Simulation summary

AlInSb$_2$ (space group Ima2); PBE+D3; energy relative to the P$\bar{4}$m2 ordering 3.971 meV atom⁻¹
TiTaNbN$_3$ (space group Pmm2), +2% uniaxial strain along [001]; PET-MAD-S 1.6 (machine-learned potential); average volume per atom 10.6 Å³/atom
Mg2GaAl3O8 (space group Cm), -2.4% uniaxial strain along [010]; PBEsol; effective mass of electrons 0.33 m_e
FeCo7 (space group Fmmm); EAM (force field) (remark: without LO-TO splitting); highest phonon wavenumber at q = 0 (without LO–TO splitting) 313 cm^-1